Calculated properties

Calculations on the reaction SiH2Cl2(g) + H* → SiH2Cl* + HCl(g) (exchange with a surface group; the two bonds swap partners) at a surface Ge atom on (2×1) phase of H-covered Ge(001) (2.56 nm² simulation cell) with r2SCAN+rVV10 yield a length of the new Si-Ge bond in the product of 2.37 Å. Calculations on a Ge dangling bond (backed by three Ge) near the interface of GeO2 on Ge(001) (1.4 Å into the Ge from interface 2) with hybrid DFT (HSE06) (remark: one site in one model) yield a net spin moment (charge state 0) of 1 μB, a length of the Ge atom's shortest bond, to Ge (charge state 0) of 2.491 Å, an intrinsic atomic orbital (IAO) charge of the Ge atom (charge state 0) of 0.12 e and a largest Hirshfeld spin of one atom, on Ge (charge state 0) of 0.46 μB. With HSE06 on r2SCAN geometries, we obtain for an O atom (bonded to 4 In; to 3 In without the defect; 3.57 Å from the defect) at an O vacancy (charge 0; the missing O was bonded to 3 In and 1 Ga; nearest metals In at 1.9 Å, In at 2.2 Å, In at 2.5 Å, Ga at 3.1 Å and Ga at 3.5 Å) in In-Ga-O in the amorphous phase (In:Ga at. ratio 3:1) (remark: such values missed their lab check; a learned potential made the glass; it may ionize in a larger cell; includes a lasting rearrangement of the glass; the sign means little, as η is near 1) a quadrupole coupling C_Q of ¹⁷O of 2.22 MHz. Calculations on an O atom (bonded to 2 In and 1 Ga; 3.99 Å from the defect) at an O vacancy holding one H (charge -1; as H on metal; the missing O was bonded to 4 Ga; nearest metals Ga at 1.7 Å, Ga at 2.0 Å, Ga at 2.2 Å, Ga at 2.2 Å and Ga at 3.3 Å) in In-Ga-O in the amorphous phase (In:Ga at. ratio 1:2) with DFT (r2SCAN) (remark: not checked against measurements; a learned potential made the glass; it may ionize in a larger cell; metals trap two of the electrons, and in HSE06 such forms are almost never as stable as charge +1; without the cell's charged background, about 0.2 eV higher per unit of positive charge; with the core hole its sign may differ) yield an initial-state O 1s binding-energy shift (relative to its element's mean in the defect-free film) of 0.05 eV and an initial-state O 1s binding-energy shift (relative to the same atom without the defect) of 0.07 eV. Calculations on the electron-attachment-induced fragmentation of vapor-phase NbF2Cl into NbFCl⁻ and neutral F with B2GP-PLYP-D3(BJ)//ωB97X-D3(BJ) (remark: not checked against measurements; a ground state's spin is unsure) yield a thermochemical threshold energy at 0 K of 4.73 eV. With DFT (r2SCAN), we obtain for (Ca, Zr)-codoped w-AlN with Ca on 8.33% and Zr on 8.33% of cation sites ((0001) film, +2% epitaxial strain, one Al40Ca4Zr4N48 SQS supercell, single-domain state) (remark: the same calculation in r2SCAN+rVV10 missed its lab check) a piezoelectric constant d33,f of a clamped film (along its normal) of 8.84 pm/V. Calculations on Sb on Si's site at the coherent twin boundary on (111) in elemental silicon [Fd-3m, #227] (+1 charge state, referenced to the corresponding site in the bulk) with PBEsol on rescaled r2SCAN geometries (VASP) (remark: not checked against measurements) yield a site energy (1.2 Å from the fault's middle, in hexagonal stacking) of -0.045 eV and a site energy (2.0 Å from the fault's middle, in cubic stacking) of 0.000 eV. With RPBE//rev-vdW-DF2, we obtain for dissociation of adsorbed C2H2 into 2 adsorbed CH on Rh(211) (remark: not checked against measurements) a reaction energy (each species adsorbed separately) of -0.23 eV.